Calculated properties

We ran r2SCAN meta-GGA on Na6CdSn2 (C2/m) (-3% biaxial strain in the (100) plane) and found that its theoretical band-gap energy is 0.00 eV.